Calculations on decohesion at a (111) layer of hafnium atoms substituting for copper in cubic Cu (space group Fm3̄m) (1 Hf per 4 primitive in-plane unit cells (planar density 4.52 × 10¹⁴ cm⁻²), electrically neutral cell, fracture plane between layers initially 2.06 Å apart) with r2SCAN (remark: not checked against measurements) yield a rigid ΔW_sep per Hf atom (doped minus pure crystal) of -0.27 eV, a critical cleavage stress σ_c for rigid separation of 20.8 GPa and a relative shift of the maximum traction from the pure-crystal value of -6.7 %.
With TASK on r2SCAN geometries, we obtain for InGaZnO₄:Sb (R3m) at a doping concentration of 7.7×10²⁰ cm⁻³ (6.25% of Zn replaced) (Ga and Zn on separate crystal planes, periodically arranged neutral dopants, cell fixed to the undoped r2SCAN one, site point group m, spin-orbit interaction omitted) (remark: the same calculation in HSE06 missed its lab check; the Fermi level is uncertain) an ε_F − ε_v of 3.681 eV and a blue shift of the absorption edge of 1.013 eV.
Calculations on the gas-phase reaction MoCl2(OiPr)3 → MoCl2(OiPr)2 + OiPr with a collision-limit estimate on ωB97M-V//PBE0-D3(BJ) (remark: not checked against measurements) yield a log10 of an upper bound on the high-pressure rate constant in s⁻¹ at 200 °C of -8.6, a log10 of an upper bound on the high-pressure rate constant in s⁻¹ at 300 °C of -3.5 and a log10 of an upper bound on the high-pressure rate constant in s⁻¹ at 400 °C of 0.0.
Calculations on the reaction Al* + 3 F* + 3 Hacac(g) → Al vacancy + Al(acac)3(g) + 3 HF(g) at a top Al atom (originally bonded to 3 O and 3 F) on fluorinated alpha-Al₂O₃(0001), 15.3 F/nm² (1.37 nm² surface cell) with ωB97M-V//r2SCAN+rVV10 (remark: r2SCAN+rVV10 missed its lab check on which materials etch) yield an energy change of the overall reaction per etched atom of 3.33 eV.
Calculations on the gas-phase oxidative addition Ru(PhEt) + H2O → RuH(PhEt)(OH) (PhEt: ethylbenzene) with ωB97X-D3(BJ) (ωB97X-V for some structures) yield a ΔS‡(298 K, 1 bar) from separated reactants on the triplet surface of -138.7 J/(mol K) and a zero-point energy contribution to the activation enthalpy relative to the separated reactants on the triplet pathway of -4.1 kJ mol⁻¹.
With CCSD(T)//ωB97X-D3(BJ), we obtain for the polar dissociation of an isolated HfO(OH)₂ molecule to Hf(OH)₂⁺ and O⁻ by electron impact (remark: not checked against measurements) a thermochemical threshold at 0 K of 12.13 eV.
Calculations on gaseous WO3 with PBE0-D3(BJ) yield a R(W-O), central atom-ligand of 1.710 Å, a central W atomic charge from intrinsic atomic orbitals of 1.80 e and a QTAIM atomic charge q(W) at the central atom of 2.69 e.
Calculations on the selenium–osmium neutral-atom pair in isolation (lowest-energy electronic state found) with scalar-relativistic r2SCAN yield an energy difference ΔE between the second-lowest and lowest electronic configurations found at a separation of 1.1 Å of 0.27 eV, an energy difference ΔE between the second-lowest and lowest electronic configurations found at a separation of 1.5 Å of 0.77 eV, an energy difference ΔE between the second-lowest and lowest electronic configurations found at a separation of 1.6 Å of 0.36 eV, an energy difference ΔE between the second-lowest and lowest electronic configurations found at a separation of 1.8 Å of 0.04 eV and an energy difference ΔE between the second-lowest and lowest electronic configurations found at a separation of 2 Å of 0.11 eV.